Computed values

At the HSE06-D3(BJ)//r²SCAN+rVV10 level, the etch step (*O)3Si(OH) + HCl(g) → (*O)3SiCl + H2O(g) (HCl replacing OH) on α-cristobalite SiO2(101) with 4.9 single Si-OH groups per nm² (surface area of 1.63 nm² per cell) (remark: not checked against measurements) shows an adsorption energy before reaction (negative if bound) of -0.45 eV, a reaction energy (from the separated reactants to the separated products) of 0.19 eV, a reaction energy (from the separated reactants to the separated products, at the best site found) of 0.10 eV, a reaction energy (from the separated reactants to the adsorbed products, before desorption) of -0.17 eV and a desorption energy of the gaseous product of 0.36 eV. At the HSE06-D3(BJ)//r²SCAN+rVV10 level, the reaction AsH3(g) → AsH2* + H* (dissociative adsorption) at the two atoms of one dimer (bare Si and bare Si) on otherwise Cl-covered Si(001)-2×1 (2.36 nm² cell) (remark: not checked against measurements) shows an adsorption energy before reaction (negative if bound) of -1.39 eV and a reaction energy (from the separated reactants to the product) of -2.76 eV.